alpha-cristobalite SiO2 (101) surface carrying 4.9 × 10¹⁴ single silanols/cm², band of the symmetric Si-C stretch of CH3 bonded to Si (mixed with the Si-N stretch of N bonded to two C and Si; one mode per cell) at the reacting site after the step O-H* + SiMe2(NMe2)2 → O-SiMe2(NMe2)* + HNMe2, slab model with a cell area of 1.6 nm² by rev-vdW-DF2 (remark: the product may have lower forms) → average bond length for the stretching mode 1.863 angstrom